CH₂CH₂OH adsorbed on the (111) surface of Rh precovered with 2.5 Me-amd per nm², 1.57 nm² cell, Me-amd: N,N'-dimethylacetamidinate / rev-vdW-DF2 (remark: this method missed its lab check on clean surfaces) / formation energy w.r.t. CH₄(g) + H₂O(g) + H₂(g) 1.52 eV
Al(Me-amd) adsorbed on Al/Cu-terminated η2-CuAl(001) (axes b < c < a), Me-amd: N,N'-dimethylacetamidinate / r2SCAN+rVV10//rev-vdW-DF2 (remark: the same calculation in rev-vdW-DF2 missed its lab check) / formation energy referenced to solid Al and gas-phase CH₄, NH₃ and H₂ 3.36 eV
interstitial oxygen near the interface of amorphous Al₂O₃ on (2̄01) β-Ga₂O₃, 0.7 Å into the β-Ga2O3 from interface 1, bonded to 3 Ga at charge +1, bonded to 3 Ga at charge -2, Fermi level at the VBM of β-Ga2O3, against O2 molecules / HISS (remark: one site in one model; not converged with the cell's size; its depth differs with its charge; not checked against measurements) / formation energy (q = -2) 9.98 eV
W on Si's site near the interface of SiO2 on Si(001) (model 3), 1.4 Å into the amorphous SiO2 from interface 2, at a site bonded to 4 O, Fermi level at the VBM of Si, against bcc W and Si / DFT (r2SCAN) (remark: one site in one model; includes a wider rearrangement of the stack; not checked against measurements) / formation energy (q = -1) 6.29 eV
CH2OH adsorbed on Ru(0001) precovered with 11.8 O per nm², 1.02 nm² cell / optB88-vdW//rev-vdW-DF2 (remark: the same calculation in rev-vdW-DF2 missed its lab check on clean surfaces) / formation energy w.r.t. CH₄(g) + H₂O(g) + H₂(g) 1.17 eV / E_ads − E_ads(clean surface), positive if weaker 0.35 eV
BH₂ adsorbed on the Mo(321) surface precovered with 6.3 × 10^14 Br atoms/cm², 1.11 nm² cell / optB88-vdW//rev-vdW-DF2 (remark: the same calculation in rev-vdW-DF2 missed its lab check on clean surfaces) / formation energy with BH₃(g) and H₂(g) as reference states -1.99 eV / E_ads − E_ads(clean surface), positive if weaker 0.54 eV
adsorbed CC(O)CCO on Ir(100) / rev-vdW-DF2 (remark: this method missed its lab check) / formation energy w.r.t. CH₄(g) + H₂O(g) + H₂(g) 5.71 eV
Ga on Al's site near the interface of Al2O3 on Al0.25Ga0.75N(0001), 4.8 Å into the amorphous Al2O3 from interface 2, the N face, (000-1), of Al0.25Ga0.75N against Al2O3, at a site bonded to 5 O, Fermi level at the VBM of Al0.25Ga0.75N, against α-Ga and fcc Al / HISS (remark: one site in one model; a hybrid's energy for a metal is a doubtful reference; not checked against measurements) / formation energy (q = 0) 3.31 eV
IrF adsorbate on the Si-terminated (011) surface of IrSi (axis setting b < a < c) precovered with 5.1 F atoms per nm², 1.57 nm² cell / rev-vdW-DF2 (remark: this method missed its lab check on clean surfaces; the surface itself rearranges) / energy of formation from Ir(s), HF(g) and H₂(g) 0.98 eV / E_ads − E_ads(clean surface), positive if weaker 0.35 eV
Al(CH₃)₂Cl₂ adsorbed on Al/Cu-terminated θ-CuAl₂ (101) slab / rev-vdW-DF2 (remark: this method missed its lab check) / formation energy referenced to solid Al and gas-phase CH₄, HCl and H₂ -2.29 eV
an O vacancy holding one H in amorphous Ga-Zn oxide (Ga:Zn = 2:1), mean over 13 sites with 2 Ga + 1 Zn around the site, Fermi level at the conduction band minimum, against ½O2 and ½H2 / hybrid DFT (HSE06) (remark: a learned potential made the glass; not checked against measurements) / defect formation energy, q = +1 3.75 eV
O vacancy near the a-Al₂O₃/ZnO(112̄0) interface, 5.5 Å into the ZnO from interface 1, at a site bonded to 4 Zn, Fermi level at the VBM of ZnO, against O2 molecules / hybrid DFT (HSE06) (remark: one site in one model; not checked against measurements) / formation energy (q = +2) 0.64 eV / formation energy (q = +1) 2.53 eV / formation energy (q = 0) 3.90 eV
CH(ads) on (Al,Co)-terminated CoAl(110) with AlCl(ads) already present at 4.4 nm⁻², 0.91 nm² cell / rev-vdW-DF2 (remark: this method missed its lab check on clean surfaces) / formation energy with CH₄(g) and H₂(g) as reference states 0.93 eV / E_ads − E_ads(clean surface), positive if weaker 0.05 eV
SiH₃ adsorbed on a Ni/Si-terminated NiSi(111) slab already carrying 1.3 iPr-amd per nm², 1.54 nm² cell, iPr-amd: N,N'-diisopropylacetamidinate / RPBE//rev-vdW-DF2 (remark: the same calculation in rev-vdW-DF2 missed its lab check on clean surfaces) / formation energy with SiH₄(g) and H₂(g) as reference states -0.21 eV
interstitial H near the interface of SiO2 on relaxed Si0.25Ge0.75(001), 0.4 Å into the Si0.25Ge0.75 from interface 1, bonded to 2 Si at charge +1, bonded to 1 Si at charge -1, Fermi level at the VBM of Si0.25Ge0.75, against H2 molecules / HISS (remark: one site in one model; its rebonding leaves an atom further out short of a bond; not checked against measurements) / formation energy (q = -1) 1.99 eV
interstitial O near the interface of Al2O3 on cation-terminated In0.5Ga0.5As(001), 0.7 Å into the In0.5Ga0.5As from interface 2, the lower cation-terminated (001) face of In0.5Ga0.5As against Al2O3, bonded to 1 As + 1 In at charge +2, bonded to 1 Al + 1 Ga + 1 In at charge -2, Fermi level at the VBM of In0.5Ga0.5As, against O2 molecules / hybrid DFT (HSE06) (remark: one site in one model; includes a wider rearrangement of the stack; the defect moves or rebonds away from this site; a charge may be bound only by the small cell; its depth differs with its charge; not checked against measurements) / formation energy (q = -2) -0.20 eV